Computed values

According to DFT-HSE06, Mg3Rh2Au [Cmmm] has a D(E) averaged from about 0.2 eV below to about 0.2 eV above E_F of 0.181 states/eV per atom.
At the DFT (LDA) level, TiPtSSe3 [Pm] shows a D(E) averaged from about 0.2 eV below to about 0.2 eV above E_F of 0.077 states/eV per atom.
According to r2SCAN+D3(BJ)-ATM, Ta₃S₂ [#139] has a D(E) averaged from about 0.2 eV below to about 0.2 eV above E_F of 0.427 states/eV per atom.
At the TM level, AgCd [#123] shows a D(E) averaged from about 0.2 eV below to about 0.2 eV above E_F of 0.259 states/eV per atom and an average band velocity magnitude at E_F of 14.82 10⁵ m/s.
At the LAK level, L1₂-ordered Pd₃Ag (under biaxial strain of -2.25% in the (001) plane, other dimensions fixed) shows a D(E) averaged from about 0.2 eV below to about 0.2 eV above E_F of 0.916 states/eV per atom.
According to DFT-PBEsol, HfNbTi₂C₄ [#25] has a D(E) averaged from about 0.2 eV below to about 0.2 eV above E_F of 0.245 states/eV per atom, a Hill-averaged shear modulus G_H of 197.2 GPa, an E_VRH of 477.2 GPa, a Poisson's ratio ν_H in the Hill approximation of 0.210, a polycrystalline P-wave velocity of 8.195 km s⁻¹ and a v_t (polycrystal) of 4.966 km s⁻¹.
According to DFT-HSE06, zinc-blende cobalt mononitride has a D(E) averaged from about 0.2 eV below to about 0.2 eV above E_F of 0.590 states/eV per atom and an average band velocity magnitude at E_F of 5.904 10⁵ m/s.
According to DFT-PBEsol, YRhNi [Imma] has a D(E) averaged from about 0.2 eV below to about 0.2 eV above E_F of 0.875 states/eV per atom, a Hill-averaged shear modulus G_H of 55.98 GPa, an E_VRH of 149.7 GPa, a ħω_p (directional average) of 3.789 eV, a direction-averaged ρλ of 11.31 10⁻¹⁶ Ω m² and a Poisson's ratio ν_H in the Hill approximation of 0.337.